Simulation summary

amorphous SiO2 with 4.1 OH per 100 Å² of surface, reaction O-[C4H12NSi]* + Zr(NMe2)4 → O-Zr(NMe2)3* + [C4H12NSi]NMe2 (Zr(NMe2)4 = tetrakis(dimethylamido)zirconium) at a full inhibitor layer of bis(dimethylamino)dimethylsilane (bound by SiMe2(NMe2)2 + H* → SiC4H12N* + C2H7N; 2.1 per nm²), less one molecule per cell,, surface cell area 1.45 nm², p = 10 Pa by transition-state theory on HSE06-D3(BJ)//r2SCAN+rVV10 (remark: not checked against measurements; one patch of a glass that a learned potential made; the reference layer relaxed to a lower form; the slab has a lower form; with estimated vibrations) → log10 of the net turnover frequency in s⁻¹ at 150 °C, neglecting competing reactions -14.7, log10 of the net turnover frequency in s⁻¹ at 250 °C, neglecting competing reactions -12.9, log10 of the net turnover frequency in s⁻¹ at 350 °C, neglecting competing reactions -11.6
non-crystalline Si3N4 with 4.3 surface NH2 and 4.3 surface NH per square nanometer, reaction C5HF6O2* + H* → Hhfac at a full inhibitor layer of hexafluoroacetylacetone (enol) (bound by Hhfac + NH2* → C5HO2F6* + NH3; 1.7 per nm²), 1.16 nm² supercell by transition-state theory on ωB97M-V//r2SCAN+rVV10 (remark: r2SCAN+rVV10 missed its lab check on layers' densities and losses; its edge-sharing tetrahedra may be unusually reactive; one patch of a glass that a learned potential made; the slab has a lower form) → log10 of the net turnover frequency in s⁻¹ at 150 °C, neglecting competing reactions -33.4, log10 of the net turnover frequency in s⁻¹ at 250 °C, neglecting competing reactions -24.4, log10 of the net turnover frequency in s⁻¹ at 350 °C, neglecting competing reactions -18.4, log10 of the net turnover frequency in s⁻¹ at 450 °C, neglecting competing reactions -14.0
clean ruthenium (0001) surface, reaction Ru(tmm)(CO)3 → Ru(tmm)(CO)2* + CO* (Ru(tmm)(CO)3 = tricarbonyl(trimethylenemethane)ruthenium) at a full inhibitor layer of trimethoxy(propyl)silane (bound by Si(nPr)(OMe)3 → SiC6H15O3* + ½ H2; 1.9 per nm²), less one molecule per cell,, surface cell area 1.57 nm², p = 10 Pa by transition-state theory on optB88-vdW//r2SCAN+rVV10 (remark: not checked against measurements; other bonds change too; with estimated vibrations) → log10 of the net turnover frequency in s⁻¹ at 150 °C, neglecting competing reactions 4.2, log10 of the net turnover frequency in s⁻¹ at 250 °C, neglecting competing reactions 4.2, log10 of the net turnover frequency in s⁻¹ at 350 °C, neglecting competing reactions 4.1